Calculated properties

Ag₄Ba₄K₂Li₂Po₃Te₉ in #25, wavelength: 633, thickness: 10
functional: DFT (r2SCAN)
a*: 34
b* (yellowness/blueness): -3
CIELAB chroma: 34
flat-surface solar absorptance: 52 %
visible light transmittance of a film 10 nm thick: 88 %
photon-energy span of the hyperbolic band: 1.71 eV

Li2NiPt3 in P-62m, (10-10) surface
functional: DFT (r2SCAN)
surface formation energy: 1.57 J/m^2

CdIn in #63
functional: r²SCAN, for the best-conducting or the mean polarisation
ħω_p of the lowest plasmon (most conductive polarisation or polarisation average): 9.58 eV

Al₂Ge₂HgO₆ in #162
functional: hybrid DFT (HSE06)
remark: without LO-TO splitting
ω_max(Γ): 814 1/cm

Al₂BiTe₄ in #126
functional: DFT (r2SCAN)
remark: without LO-TO splitting
ω_max(Γ): 368 1/cm

GaN₃Ra₃ in #176
functional: DFT (r2SCAN)
mass density: 7.42 g/cc
ΔE vs. competing phases: -15 meV per atom
atomization energy per atom: 3.61 eV per atom

NO₃Ta₂ in #224
functional: DFT (PBEsol)
magnetic moment: 0.14 μB per atom

NV₃ in #4
functional: DFT (r2SCAN)
bulk modulus B0: 243 GPa

YMnCo4 in P63mc
functional: DFT (r2SCAN)
mass density: 7.51 g/cc
ΔE vs. competing phases: 37 meV per atom
atomization energy per atom: 4.47 eV per atom
electronic density of states at the Fermi level N(EF): 0.74 per eV per atom

AlFe₃Te₂ in #194
functional: DFT (r2SCAN)
G: 15 GPa
E: 39 GPa

ZnWN2 in P63mc, temperature: 300
functional: DFT (r2SCAN)
relative weight of four-phonon processes in the scattering of heat-conducting phonons at room temperature (r2SCAN Boltzmann transport): 10.6 %
phonon mean free path at which the normalized cumulative κL reaches 0.5 (BTE with r2SCAN, T = 300 K): 44.5 nm

MgBe4Se5 in I-4
functional: DFT (r2SCAN)
bulk modulus B0: 72 GPa

Ni2CrVO6 in R3, double counting: following, bands: r2scan, kelvin: 600, wavelength: 633
functional: r²SCAN+DMFT at 600 K with no U on the anions
energy gap of the paramagnetic state in the DFT+DMFT calculation of optical properties: 1.7 eV
reflectivity at 633 nm (DMFT): 26 %
DMFT-calculated linear absorption coefficient for 633 nm light: 10.8 per μm
photon energy at which an insulator's DMFT absorption coefficient reaches 5 μm⁻¹: 1.8 eV
fraction of incident solar energy absorbed by the 200 nm insulating layer in DMFT: 45 %

Cs₂Ge₃Hf₃O₁₆Te in #8
functional: r²SCANh
heat of formation: -2.46 eV per atom

LaOSe in #142, temperature: 900, bands: hse06, carriers: electrons, doping: 19
functional: r²SCAN's bands fitted to HSE06's (with spin-orbit coupling)
HSE06+SOC band gap of the bands used: 1.39 eV

MnPdPt2O6 in P2/m
functional: r²SCAN+U
mean atomic volume: 11.5 Å³ per atom

Mg₄S₆Si in #9
functional: DFT (r2SCAN)
G: 21 GPa
E: 54 GPa

ordered Hf₀.₅Zr₀.₅Os in #123
functional: DFT (r2SCAN)
magnetic moment: 0.00 μB per atom

PbWSiN4 in P63
functional: DFT (r2SCAN)
magnetic moment: 0.00 μB per atom

Nd₇O₂₄Ru₈ in #6, double counting: fixed, bands: r2scan, kelvin: 600
functional: r²SCAN+DMFT at 600 K with a fixed double counting, paramagnetic, with an assumed rate for phonons
paramagnetic-state electrical resistivity at 600 K from dynamical mean-field theory: 312 μΩ·cm

Tm2Mo2O7 in I41/a
functional: r²SCAN+U, quasi-harmonic to first order
average linear thermal expansion coefficient at room temperature (r2SCAN+U): 11.9 ppm/°C
mean linear thermal expansion coefficient from 300 to 1000 K calculated with r2SCAN+U: 13.0 ppm/°C
r2SCAN+U Grüneisen parameter γ at room temperature: 2.64
product of volumetric thermal expansion coefficient and isothermal bulk modulus at room temperature (r2SCAN+U): 7.06 MPa/K

BaGeSe₂ in #9
functional: r²SCAN+rVV10
mass density: 5.18 g/cc
ΔE vs. competing phases: 131 meV per atom
atomization energy per atom: 4.20 eV per atom

h-BN in P63/mmc
functional: DD-r²SCANH
difference between the lowest direct and fundamental band gaps (E_dir − Eg) in DD-r2SCANH: 0.51 eV

LiO₆TiWZn in #146
functional: r²SCAN+rVV10
mass density: 6.40 g/cc
ΔE vs. competing phases: 86 meV per atom
atomization energy per atom: 5.83 eV per atom